r²SCAN run on BN [F-43m], 60° perfect dislocation, Burgers vector b = 1/2⟨110⟩, ξ = ⟨110⟩, glide on (111), lowest-energy core configuration among those tried, dipole supercell, d_core–core = 12 Å (remark: the same calculation in HSE06 missed its lab check) finished: highest filled level above the bulk valence band (over both cores, with a bulk gap of 5.0 eV) = 1.97 eV, lowest empty level above the bulk valence band (over both cores, with a bulk gap of 5.0 eV) = 2.67 eV
B2GP-PLYP-D3(BJ)//ωB97X-D3(BJ) run on gas-phase ion-pair formation e⁻ + WF6(NMe3) → WF6⁻ + NMe3⁺ + e⁻ (remark: not checked against measurements) finished: thermochemical threshold energy at 0 K = 5.20 eV
LDA on r2SCAN+rVV10 geometries run on a free-standing (101) film of 8 cation layers cut from polar orthorhombic (Pca21) ZrO2, polar axis c, at +3% biaxial strain, bare (remark: not checked against measurements; it may have no barrier to the lower form; only metastable) finished: vacuum level at the polarization's positive face minus that at its negative face = -0.80 eV
r2SCAN+rVV10 run on BiCl3 on an otherwise clean Cu(111) surface, coverage 1.14 per nm², reacted: split into Bi (on Cu) and 3 × Cl (on Cu), 3 Bi-Cl bonds opened (remark: this method missed its lab check; other products may be lower) finished: reactive adsorption energy from the gas (negative if exothermic) = -3.99 eV
HISS run on H at an interstitial site in amorphous In-Ga oxide (In:Ga = 1:2 at. ratio), structure 5, 180 atoms per cell, EF = EC, μ = ½E(H2) (remark: a learned potential made the glass; not checked against measurements) finished: formation energy at the most stable site (charge +1) = -0.43 eV, formation energy at the most stable site (charge -1, counting only the hydride at -1) = 0.19 eV
ωB97M-V/SMD//B3LYP-D4 run on aqueous cleavage of the Si-O bond of Si(OH)-O at a corner of the cube Si8O12, whose other corners bear H (a cluster model of SiO2) by HF2⁻, explicit solvation by 3 further H2O, 1 mol dm⁻³ etchant, by an associative mechanism (remark: this method missed its lab check) finished: Gibbs energy barrier at 25 °C (largest rise from the reactants or any minimum reached first) = 51.3 kJ/mol, log10 of the Eyring rate per bond in s⁻¹ (25 °C, 1 mol/L of etchant) = 3.8, log10 of the second-order Eyring rate constant per bond in L mol⁻¹ s⁻¹ (25 °C, dilute limit) = 3.8
r2SCAN-D4//ωB97X-D3(BJ) run on dissociation of IrFCl into IrF and Cl in the gas phase (remark: not checked against measurements; includes a large, rough spin-orbit shift) finished: bond dissociation energy at 0 K = 4.27 eV
HSE06 run on alpha-Al2O3 [R-3c], Al-site Mg (remark: a lower state may be missing; not checked against measurements) finished: zero phonon line (electron capture at charge 0) = 7.41 eV, relaxation energy (electron capture at charge 0) = 1.39 eV, mean phonon energy (electron capture at charge 0) = 76 meV, lower bound on the Huang Rhys factor (electron capture at charge 0) = 18.4, classical barrier to nonradiative capture (electron capture at charge 0) = 6.53 eV, emission peak if radiative (electron capture at charge 0) = 6.02 eV
rev-vdW-DF2 run on adsorbate-free W(110) surface, ordered monolayer of the alkyne C6H10 (R-C≡CH → RCC* + ½ H2, R = butyl), Γ = 4.04 molecules nm⁻², 2/cell (remark: this kind of calculation missed its lab check) finished: monolayer thickness (from the uncoated surface's top atom to the molecules', not counting H) = 5.8 Å
optB88-vdW//rev-vdW-DF2 run on reaction ScBr* → Sc* + Br* on Al/Sc-terminated Al3Sc(111) precovered with 12.1 N per nm², in-plane cell area 1.16 nm² (remark: the same calculation in rev-vdW-DF2 missed its lab check on clean surfaces' barriers; the surface itself rearranges; the layer rearranges into a higher form than its reference, and a lower one may exist; the layer has a lower arrangement that the search missed; the barrier may be too high, as the path starts above the reactants' lowest state; the saddle has no imaginary mode on a rigid slab; may include a further rebuilding of the surface) finished: activation barrier from the adsorbed reactant = 1.03 eV
ωB97M-V//ωB97X-D3(BJ) run on gas-phase dissociation SnMe2Br2⁺ → SnMeBr2⁺ + CH3 (remark: not checked against measurements) finished: dissociation energy at 0 K = 1.03 eV
r²SCAN run on amorphous In-Ga-Zn-O (In:Ga:Zn = 3:1:2), O atom (bonded to 3 In and 1 Zn; 3.29 Å from the defect) at interstitial H (charge +1; as a hydroxyl; nearest metals Zn at 2.4 Å, In at 2.7 Å, In at 2.7 Å, In at 2.7 Å and Ga at 3.4 Å) (remark: not checked against measurements; a learned potential made the glass; without the cell's charged background, about 0.2 eV higher per unit of positive charge; with the core hole its sign may differ) finished: initial-state O 1s binding-energy shift (relative to its element's mean in the defect-free film) = 0.36 eV, initial-state O 1s binding-energy shift (relative to the same atom without the defect) = 0.24 eV
harmonic transition-state theory on rev-vdW-DF2 run on the reaction N(CH3)2* + N2H4* → HN(CH3)2* + NH2NH* on N/Ti-terminated TiN(100) (remark: this method missed its lab check on barriers; a lower minimum than the products' lies just after the saddle) finished: log10 of the backward rate constant in s⁻¹ (300 °C, per site at unit coverages) = 11.1
LDA on r2SCAN geometries run on Hf [P63/mmc], inclusion of four cubically stacked layers on (0001), both faces together (remark: not checked against measurements) finished: fault energy = 589 mJ/m²
LAK on r2SCAN geometries run on a-In2O3, In atom (bonded to 5 O at 2.06 to 2.25 Å), defect-free, melt-quenched sample 4 (remark: such values missed their lab check, which had only other elements; a learned potential made the glass) finished: quadrupole coupling C_Q of ¹¹⁵In = 264 MHz
r2SCAN+rVV10 run on ZrO2:Lu (6.25 cat%) in the monoclinic P21/c phase with compensating V_O on 1.56% of sites, stress-free, Zr30Lu2O63 SQS supercell, one configuration finished: effective coordination number of Lu = 6.3, mean bond length of Lu = 2.205 Å, effective coordination number of Zr = 6.6, mean bond length of Zr = 2.140 Å, effective coordination number of O = 3.4, mean bond length of O = 2.144 Å
PBEsol on HSE06 geometries run on HfSiO4 [I41/amd], interstitial H next to interstitial H, charge -1, spin 1/2, about C2 symmetry, nucleus: O with 1 Si at 1.64 Å and 2 Hf at 2.12 to 2.31 Å, 1.98 Å from the atom with the most spin, mean of 2 alike (remark: this charge is never the stable one; the sign means little, as η is near 1) finished: quadrupole coupling eQVzz/h of ¹⁷O = -2.53 MHz
rev-vdW-DF2 run on Ir(CH2CHCH2) on the (111) surface of iridium finished: shortest bond from adsorbate Ir to surface Ir = 2.43 Å, longest Ir-C bond length within the adsorbate = 2.15 Å, C-H bond length within the adsorbate = 1.09 Å, C-C bond length within the adsorbate = 1.43 Å
RPBE//rev-vdW-DF2 run on BH2OC(CH3)(CHC(CH3)(O))* → acac* + BH2* on Ru(10-11), acac: acetylacetonate finished: activation barrier from the adsorbed reactant = 0.91 eV, energy of the transition state relative to the gas-phase reactant = 0.06 eV
r2SCAN+rVV10//rev-vdW-DF2 run on SiClF3 adsorbed on Si-terminated TiSi2(111) (Strukturbericht C54) (remark: the same calculation in rev-vdW-DF2 missed its lab check on binding energies) finished: harmonic free energy of adsorption at 10 Pa (200 °C) = 0.88 eV, harmonic free energy of adsorption at 10 Pa (300 °C) = 1.11 eV, harmonic free energy of adsorption at 10 Pa (400 °C) = 1.33 eV
B3LYP-D4/C-PCM run on second transition state in the aqueous cleavage of the Ti-N bond of Ti(OH)3-NHTi(OH)3 (a cluster model of the oxidised surface of a nitride of Ti) by H3PO4, 3 further explicit waters, etchant at 1 mol/L, a path on which the metal first binds the new group; at this point: Ti-N breaks finished: Ti-N distance (bond to the leaving group) = 3.136 Å, magnitude of the imaginary frequency = 79 cm-1
ωB97M-V/SMD//B3LYP-D4 run on the aqueous cleavage of the Ge-H bond of Ge(GeH3)2(SiH3)-H (a cluster model of SiGe) by F⁻, 3 further explicit waters, etchant at 1 mol/L, direct path with no adduct (remark: this method missed its lab check; the change with temperature is unreliable; ωB97M-V's barriers for Ge and SiGe are far above those from measured etch rates) finished: Gibbs energy barrier at 80 °C (largest rise from the reactants or any minimum reached first) = 186.8 kJ/mol, log10 of the Eyring rate per bond in s⁻¹ (80 °C, 1 mol/L of etchant) = -14.8
PBEsol on r2SCAN+rVV10 geometries run on tetragonal P4mm KNbO3(001) slab between two TiN(001) contacts held at the same potential, 17 cation planes thick, ending in KO, rock-salt TiN strained to fit the film, abrupt single-domain model, polarity named as it started (remark: not checked against measurements; the electrode is strained by up to 6.0%; the film lost most of its polarization as it relaxed; carriers spilled into the film in r2SCAN+rVV10, so barriers and fields reflect a pinned band edge, not the interface; rough, as the potential in the film isn't linear) finished: out-of-plane electric field in the film (negative if it opposes the polarization) = 0.0 MV/cm
a collision-limit estimate on r2SCAN-D4//PBE0-D3(BJ) run on gas-phase reaction Zn(iPr)2 → Zn(iPr) + iPr (remark: not checked against measurements) finished: log10 of an upper bound on the high-pressure rate constant in s⁻¹ (200 °C) = -4.5, log10 of an upper bound on the high-pressure rate constant in s⁻¹ (300 °C) = -0.2, log10 of an upper bound on the high-pressure rate constant in s⁻¹ (400 °C) = 2.8